Computed values

We ran r²SCAN on La₃Cu₃Au₂ [Cmcm, #63] and found that its unscreened plasma energy of free electrons is 3.00 eV, its least unscreened plasma energy over polarisations is 2.43 eV, its lowest plasmon is 11.73 eV, its plasmonic quality −ε1/ε2 at 633 nm is 0.79, its sunlight absorbed by an opaque piece is 36 % and its daylight through a 10 nm film is 43 %.

When Ra3CdGe2O8 [P-3m1] is calculated with r²SCAN, the volume is 17 Å³/atom.

When Na₄HgBi₂ [R-3m, #166] is calculated with HSE06, the calculated band gap is 0.5 eV.

When PtSi3P2 [P1] is calculated with r²SCAN, the electron density of states mass is 0.37 m_e, the effective density of conduction states at 300 K is 5.7e+18 per cm³, the distance to the next conduction band is 0.69 eV, the hole mass is 0.36 m_e, the hole density of states mass is 0.65 m_e and the effective density of valence states at 300 K is 1.3e+19 per cm³.